Simulation summary

PaVO$_5$ (Pbcm), (100) facet; r2SCAN+rVV10; surface energy σ 1.00 J m⁻²
KBaAg$_2$Te$_4$ (I4mm); r2SCAN+rVV10; mass per unit volume 6.11 g cm⁻³; formation energy with respect to competing phases -13 meV per atom; cohesive energy (E$_{coh}$) 3.30 eV per atom; N(E$_F$) 0.24 per eV per atom
chalcopyrite CdSnP$_2$ (I$\bar{4}$2d); r²SCAN; lattice thermal conductivity along the a axis at 300 K from the Boltzmann transport equation with r2SCAN 16.97 W m-1 K-1; phonon thermal conductivity along b at 300 K from r²SCAN Boltzmann transport calculations 16.97 W m-1 K-1; phonon thermal conductivity along the c axis at 300 K from r2SCAN Boltzmann transport calculations 17.60 W m-1 K-1; phonon mean free path at 50% cumulative lattice thermal conductivity at 300 K (BTE, r2SCAN) 330.4 nm; isotope-pure κ$_{ph}$ at T = 300 K, averaged over directions (BTE, r2SCAN) 17.94 W m-1 K-1; relative weight of four-phonon processes in the scattering of heat-conducting phonons at 300 K (r2SCAN Boltzmann transport) 16.4 % [observed: thermal conductivity = 14 W/(m K) (chalcopyrite, 300 K)]
HfIn (P4/mmm), (100) facet; r²SCAN; surface energy σ 1.54 J m⁻²